amorphous In-Ga-Zn-O (In:Ga:Zn = 2:1:3), In atom (with a share of the trapped electrons; neighbours O at 2.10, 2.17 and 2.28 Å; nearest metal Ga at 2.66 Å; 1.72 Å from the defect) at an O vacancy holding one H (charge -1; as H on metal; the missing O was bonded to 1 In, 2 Ga and 1 Zn; nearest metals Ga at 1.3 Å, In at 1.7 Å, Zn at 2.7 Å, Ga at 3.1 Å and Zn at 3.3 Å) by LAK ΔSCF on r²SCAN geometries (remark: not checked against measurements; a learned potential made the glass; metals trap two of the electrons, and in HSE06 such forms are almost never as stable as charge +1; without the cell's charged background, about 0.2 eV higher per unit of positive charge) => ΔBE(In 3d) relative to the In mean in the defect-free film -0.12 eV
4H-carborundum, H interstitial adjacent to the H interstitial, most favourable atomic arrangement for each defect charge by HSE06 (remark: the pair may not be bound; not checked against measurements) => Ω_rel for q = +2 with E_F at the valence-band maximum 6.2 Å^3, defect relaxation volume in charge state +2 at E_F = E_CBM 7.0 Å^3, dE_f/dε_∥ ((001) biaxial strain, tension positive, charge state +2, E_F = E_VBM) -238 meV/%, strain derivative of the defect formation energy for uniaxial stress along [100] (tensile strain positive), charge state +2, E_F at the VBM, minimum over defect orientations -100 meV/%, strain coefficient of the formation energy (tension positive) for uniaxial loading along [100] with free lateral relaxation, most positive over orientations, charge +2, Fermi level at E_V -92 meV/%
a free-standing (001) film of 6 cation layers cut from polar orthorhombic (Pca21) Hf0.5Zr0.5O2, polar axis c, Hf and Zr in alternate planes, 1×2 cell, with 2 × (OH⁻ added on the positive face and H⁺ added on the negative face), doped with 1 Ge for Hf per 53 Å² cell, dopants in the outermost cation layer at the polarization's negative face by r²SCAN+rVV10 (remark: not checked against measurements; includes a lasting rearrangement of the host) => ECN_av(Ge) 4.0, avg. bond length (Ge) 1.762 Å, average q_Bader(Ge) 2.45 e, mean Δ(bond vector) far from dopants 0.01 Å
amorphous HfO2 surface bearing 6.7 OH groups per nm², dichlorobis(cyclopentadienyl)hafnium adsorbed on a full inhibitor layer of bis(dimethylamino)dimethylsilane (bound by SiMe2(NMe2)2 + H* → SiC4H12N* + C2H7N; 1.7 per nm²), simulation cell cross-section 1.19 nm² by transition-state theory on optB88-vdW//r²SCAN+rVV10 (remark: not checked against measurements; one patch of a glass that a learned potential made; with estimated vibrations) => Arrhenius activation energy of molecular desorption at 250 °C 0.78 eV, base-10 logarithm of the rate constant for desorption of the intact molecule in s⁻¹ at 150 °C 8.4, base-10 logarithm of the rate constant for desorption of the intact molecule in s⁻¹ at 250 °C 10.2, base-10 logarithm of the rate constant for desorption of the intact molecule in s⁻¹ at 350 °C 11.4